1. CsLiCu2Br4 (I222), -1% uniaxial strain along [100]: r2SCAN meta-GGA E_strain 0.150 meV atom⁻¹, σ (uniaxial, tension positive) -0.146 GPa
2. Sb₂ScAlO₆ (#160), +1.5% shear strain between [1-100] and [0001]: PET-MAD-S 1.6 (machine-learned potential) E_strain 0.184 meV atom⁻¹, σ_shear 0.345 GPa
3. ordered Cs₀.₅KRb₀.₅AuP (#6), -2% biaxial strain in the (001) plane: DFT (PBEsol) E_strain 1.709 meV atom⁻¹, mean in-plane stress σ_∥ (positive = tensile) -0.475 GPa
4. tetragonal PbO, +1.5% biaxial strain in the (110) plane: r²SCAN+rVV10 E_strain 2.609 meV atom⁻¹, mean in-plane stress σ_∥ (positive = tensile) 1.361 GPa
5. BeTe (#136), +2% uniaxial strain along [110]: SevenNet-l3i5 (machine-learned potential) E_strain 0.971 meV atom⁻¹, σ (uniaxial, tension positive) 0.660 GPa
6. W₂N (#194), +1.6% biaxial strain in the (0001) plane, other dimensions held: PET-OMAD-S (machine-learned potential) E_strain 13.49 meV atom⁻¹, mean in-plane stress σ_∥ (positive = tensile) 11.42 GPa
7. ordered MoS₀.₇₅Se₀.₂₅Te (#156), -1.6% biaxial strain in the (0001) plane: rVV10 E_strain 6.891 meV atom⁻¹, mean in-plane stress σ_∥ (positive = tensile) -3.138 GPa
8. Cs₅F₄Cl (#12), +2.25% shear strain between [100] and [010]: r2SCAN meta-GGA E_strain 0.689 meV atom⁻¹, σ_shear 0.327 GPa
9. Ga₂PN (#123), -2.4% biaxial strain in the (001) plane: PET-OMAD-S (machine-learned potential) E_strain 14.15 meV atom⁻¹, mean in-plane stress σ_∥ (positive = tensile) -7.604 GPa
10. AlBN₂ (#160), +0.8% uniaxial strain along [0001]: CHGNet 0.3.0 (machine-learned potential) E_strain 0.623 meV atom⁻¹, σ (uniaxial, tension positive) 3.003 GPa
11. YScInN₃ (#44), -1.5% biaxial strain in the (001) plane: PET-OMat-S (machine-learned potential) E_strain 6.602 meV atom⁻¹, mean in-plane stress σ_∥ (positive = tensile) -5.457 GPa
12. Na₂TlInBr₄ (#10), +3% uniaxial strain along [100], other dimensions held: r2SCAN meta-GGA E_strain 2.358 meV atom⁻¹, σ (uniaxial, tension positive) 0.776 GPa